Computed values

compound, case, theory, remark, areal density of contacts from the film's O to the electrode's Ir [per nm²], shortest length of contacts from the film's O to the electrode's Ir [Å], mean length of contacts from the film's O to the electrode's Ir [Å], areal density of contacts from the film's Zr to the electrode's Ir [per nm²], shortest length of contacts from the film's Zr to the electrode's Ir [Å], mean length of contacts from the film's Zr to the electrode's Ir [Å]
a shorted capacitor of polar (Pca21) Hf0.5Zr0.5O2 (001) on Ti-ended TiN(111) and under Ir(111), "8 cation planes thick, ordered alloy, rock-salt TiN and fcc Ir strained to fit the film, abrupt single-domain model, polarization counted from cubic fluorite, polarized toward the top interface, at the interface that the polarization points toward", r2SCAN+rVV10, not checked against measurements; the top electrode is strained by up to 6.9%, 7.6, 2.12, 2.13, 15.1, 2.82, 3.01